Computed values

Task: estimate the PBE+D4 result for ZnHgS2 in P-4m2.
Answer: mean atomic volume 22.6 Å^3/atom

Task: estimate the DFT-r2SCAN result for Ca4CI4 in I4/mmm (at 4.5 GPa).
Answer: unit-cell edge length a 5.237 Å, lattice constant c 17.72 Å, theoretical density 4.647 g/cm3, average nearest-neighbor distance 2.856 Å, distance from iodine to the closest atom in its first coordination shell 3.201 Å and longest I–neighbour distance in the first coordination sphere 3.232 Å